HSE06 hybrid DFT gives neutral V_La (next to 10 Mg and 3 Pt) in CuPtLa2Mg4 in Amm2 (32-atom supercell, referenced to the pure elements) (remark: doubtful: it includes the strain energy of another functional's geometry) an E_form of 2.60 eV. HSE06 hybrid DFT gives a neutral Co vacancy in BaFeCoP2 in I-4m2 (25-atom cell, from the pure elements) (remark: doubtful: it includes the strain energy of another functional's geometry) an E_form of 1.62 eV. r2SCAN meta-GGA gives a neutral Zr-on-Cu antisite in ZrRh2Cu in Fm-3m (32-atom cell, from the pure elements) an E_form of -2.03 eV. r²SCAN+rVV10 predicts that neutral H_i in PbBaF6 in R-3m (24-atom supercell, referenced to the pure elements) has an E_form of 0.12 eV. r²SCAN+rVV10 gives neutral V_La (20-fold site) in Ni2PtLa in C2/m (36-atom supercell, referenced to the pure elements) (remark: doubtful: it includes the strain energy of another functional's geometry) an E_form of 2.67 eV. HSE06 hybrid DFT gives neutral V_Y in Ga4Cu3PdY2 in P-4m2 (30-atom supercell, referenced to the pure elements) (remark: doubtful: it includes the strain energy of another functional's geometry) an E_form of 4.14 eV. DFT (PBEsol) predicts that neutral V_Mn in a sheet of Mn2GeI6 (36-atom supercell, referenced to the pure elements) (remark: not the ground state) has an E_form of 1.34 eV. DFT-LDA predicts that neutral V_Si (site 4 of 7) in ordered Si0.5Ge0.5 in P1 (28-atom supercell, Ge-rich conditions) (remark: doubtful: it includes the strain energy of another functional's geometry) has an E_form of 2.90 eV. SevenNet-l3i5 (machine-learned potential) predicts that neutral V_F in PbMg2F6 in P-31m (27-atom supercell, referenced to the pure elements) has an E_form of 5.61 eV. DFT (PBEsol) gives neutral Li_i in TcRb2F6 in P-3m1 (27-atom supercell, referenced to the pure elements) an E_form of -2.06 eV. SG4 gives neutral V_P (site 3 of 3) in Ga7P3Sb4 in Cm (42-atom supercell, referenced to the pure elements) (remark: doubtful: it includes the strain energy of another functional's geometry) an E_form of 1.84 eV. r2SCAN meta-GGA predicts that a neutral Al-on-Rh antisite in Hf3Rh2PdAl3 in P31m (27-atom cell, from the pure elements) has an E_form of 1.51 eV.